Calculated properties

Sr₄Rh (space group No. 43) by r²SCAN -> DOS(EF) 0.62 per eV per atom
Zr₂CuAu₃Al₂ (space group No. 156) by r²SCAN -> DOS(EF) 0.50 per eV per atom